{"compound": "Si", "system": "manganese interstitial adjacent to a substitutional gallium dopant, charge 0, spin 2, about Cs symmetry, nucleus: Si with 4 Si at 2.36 to 2.42 Å and 1 Mn at 2.74 Å, 2.74 Å from the atom with the most spin", "method": "DD-PBE0 on HSE06 geometries", "remark": "the isotropic part lacks core polarization", "Si-29 contact hyperfine constant [MHz]": -3.47, "A_dip(²⁹Si) (A∥ = A_iso + 2A_dip) [MHz]": -1.66}
{"compound": "4H-SiC", "space_group": "P63mc", "system": "Rh on Si's site, 4H polytype, charge -1, spin 1, on the hexagonal site of Si, about Cs symmetry, nucleus: Si with 4 C at 1.84 to 1.90 Å, 3.1 Å from the atom with the most spin, mean of 2 alike", "method": "DD-PBE0 on HSE06 geometries", "remark": "the ground state is unsure; the isotropic part lacks core polarization", "Si-29 contact hyperfine constant [MHz]": -11.5, "A_dip(²⁹Si) (A∥ = A_iso + 2A_dip) [MHz]": -0.58}